First-principles data

Compound; Space group; Theory; Remark; Result
Rb2LiPO4; Cmc21; DFT (r2SCAN); -; "shear modulus 15.3 GPa; Young's modulus 40.8 GPa; Poisson ratio 0.33; density 3.64 g/cm³; hydrostatic bulk modulus 39.2 GPa; universal anisotropy index 1.6"
Na3Mn2InSe6; C2/m; DFT (r2SCAN); -; "magnetisation 0.35 T; spin polarisation at Fermi level 100 %"
cesium yttrium copper bromide CsYCuBr6; P1; r²SCAN+U+rVV10; -; "energy above hull 56 meV/atom; density 4.28 g/cm³"
Ca2Cu3O4Br2; I4/mmm; r²SCAN+U; -; site moments (O) 0.08 μB
silver chromium chloride AgCrCl6; C2/m; hybrid DFT (HSE06); -; computed band gap 0.00 eV
Ba2RhSbO6; Fm-3m; DFT (r2SCAN); -; bulk modulus 158 GPa
strontium ruthenium oxide SrRuO4; I41/a; DFT (r2SCAN); -; "bulk over shear modulus 2.67; longitudinal sound speed 4.79 km/s; transverse sound speed 2.39 km/s; mean sound speed 2.68 km/s; Debye temperature 327 K; minimum lattice thermal conductivity 0.89 W/(m K)"
Cr2Mn3Al; P4/mmm; DFT (r2SCAN); elastically unstable; density 5.75 g/cm³